DFT results

P-gold monobromide by PBE+D3(BJ) => calculated smallest direct gap 1.481 eV